At the r2SCAN+rVV10 level, rhombohedral NaHoS2 (0001) covered by cubic SnTe (111) shows a work of separation of 0.585 J/m2, a smallest cross-interface atomic separation of 2.89 Å and an interface dipole Δ of 2.70 eV.
At the DFT (r2SCAN) level, Pa2HfSiN2 in I41/amd, No. 141 shows a formation enthalpy of -1.4 eV per atom.